GGA-PBEsol run on K2CuCoH6 (space group P-3m1), (11-20) surface, 8.3 Å film finished: IP = 3.2 eV
r2SCAN meta-GGA run on NbCo₄Al₅(110) (space group P4/mmm), 8.0 Å film finished: N(E) within ~0.2 eV of EF = 0.653 states/eV per atom
GW (G0W0 from r2SCAN) run on Al₄GeSiO₁₀ (space group Amm2) finished: calculated widest gap in the density of states around EF = 7.677 eV, calculated E_gap (HOMO-LUMO) = 7.677 eV
r2SCAN+SOC run on Ag₅SnSe₆ (space group C2/m) finished: calculated band gap = 0.0 eV
r2SCAN+D4 run on In₆GaNAs₆ (space group Cm), neutral V_In (site 5 of 6), 42-atom cell, from the pure elements finished: formation energy E_f = 3.4 eV
DFT-LDA run on Sn₅Ge₂Si₅ (space group P1), Ga_Sn (site 1 of 5), 1 in 10 (remark: doubtful: it includes the strain energy of another functional's geometry) finished: substitutional energy = -0.2 eV
HSE06 hybrid DFT run on Ba2Pt3Zn6 (space group P-62m) (remark: doubtful: it includes the strain energy of another functional's geometry) finished: E_form = -0.5 eV atom⁻¹
HSE12s run on Sr₂ZnNAs(100) (space group P2₁/m), 19.5 Å film finished: calculated lowest direct bandgap = 1.086 eV
GGA-PBEsol run on SnGe₂SSe₂ (space group P1), neutral S_Se (site 4 of 4), 36-atom cell, from the pure elements finished: formation energy E_f = 0.0 eV
DD-r2SCANH run on ordered AlP₀.₇₅As₀.₂₅ (space group Pmm2) finished: calculated widest gap in the density of states around EF = 2.303 eV, calculated E_gap (HOMO-LUMO) = 2.303 eV
GGA-PBEsol run on Pb₄Zn₃SnSe₄Te₄ (space group C2/m) (remark: doubtful: the cell and its end members may not have kept one structure) finished: mixing energy relative to PbSnSeTe and PbZnSeTe in the P2/m structure = 22.78 meV atom⁻¹
DFT-LDA run on 1T-TiTe₂, two-dimensional crystal, 1 layer finished: E_form = -0.7 eV atom⁻¹